DFT results

| compound | case | theory | remark | result |
|---|---|---|---|---|
| hydroxylated monoclinic HfO2(-111), with 2.3 terminal OH and 2.3 bridging OH per nm² | reaction O-[C3H9Si]* + MoCl5 → O-MoCl4* + [C3H9Si]Cl at a full inhibitor layer of (dimethylamino)trimethylsilane (bound by SiMe3(NMe2) + H* → SiC3H9* + C2H7N; 3.1 per nm²), less one molecule per cell,, 1.31 nm² cell, gas at 10 Pa | transition-state theory on r2SCAN+rVV10 | not checked against measurements; other bonds change too; the reference layer relaxed to a lower form; with estimated vibrations | log10 of the prefactor of the reaction from the adsorbed state in s⁻¹ at 400 °C 13.2; lg(k/s⁻¹) for the reaction starting from the adsorbed state, 400 °C 6.8 |
| O-Mo(PhEt)(PhEt·H)*-modified a-SiO2 (4.1 OH per square nanometre), the chemisorbed product of O-H* + Mo(PhEt)2 → O-Mo(PhEt)(PhEt·H)* | reaction Mo(PhEt)(PhEt·H)* + H2 → MoH(PhEt)* + PhEt·H2, A = 1.45 nm², P = 10 Pa | transition-state theory on r2SCAN+rVV10 | not checked against measurements; a lower path may exist; one patch of a glass that a learned potential made; the precursor's own reaction is doubtful; the slab has a lower form | log10 of the net turnover frequency in s⁻¹ at 150 °C, neglecting competing reactions -13.1 |
| clean Ru(0001) surface | trihydrido(trimethylamine)aluminium adsorbed on a full inhibitor layer of (dimethylamino)trimethylsilane (bound by SiMe3(NMe2) → SiC5H14N* + ½ H2; 1.9 per nm²), less one molecule per cell,, supercell area of 1.57 nm² | transition-state theory on rev-vdW-DF2//r2SCAN+rVV10 | not checked against measurements; with estimated vibrations | Arrhenius parameter Ea of molecular desorption at 250 °C 3.37 eV; log10 of the rate coefficient for molecular desorption in s⁻¹ at 150 °C -23.2; log10 of the rate coefficient for molecular desorption in s⁻¹ at 250 °C -15.5; log10 of the rate coefficient for molecular desorption in s⁻¹ at 350 °C -10.3 |
| clean W(110) surface | reaction [C4H9S]* + Si2Cl6 → Cl* + [C4H9S]Si(SiCl3)Cl2 at a full inhibitor layer of butanethiol (bound by BuSH → C4H9S* + ½ H2; 6.1 per nm²), supercell area of 1.48 nm² | rev-vdW-DF2//r2SCAN+rVV10 | not checked against measurements; an inhibitor lifts off the surface, over an unknown barrier; from a constrained structure, not a true saddle | ETS relative to the separated reactants 3.28 eV; ΔE‡ (from the adsorbed state) 3.58 eV |
| clean Cu(110) surface | reaction MoCl5 → MoCl4* + Cl*, supercell area of 1.08 nm² | optB88-vdW//r2SCAN+rVV10 | not checked against measurements | E(adsorbed products) − E(separated reactants), with the surface annealed -4.43 eV |
| clean TiN(100) surface | reaction [CH3O3S]* + Ru(tmm)(CO)3 → [CH3O3S]Ru(tmm)(CO)2* + CO (Ru(tmm)(CO)3 = tricarbonyl(trimethylenemethane)ruthenium) at a full inhibitor layer of methanesulfonic acid (bound by MeSO3H → CH3SO3* + ½ H2; 5.6 per nm²), less one molecule per cell,, A = 1.78 nm², P = 10 Pa | transition-state theory on optB88-vdW//r2SCAN+rVV10 | not checked against measurements; its electronic state is in doubt; with estimated vibrations | EA (Arrhenius) for volatile product desorption at 250 °C 0.85 eV; log10 of the desorption rate constant of the gaseous product in s⁻¹ at 250 °C 7.6 |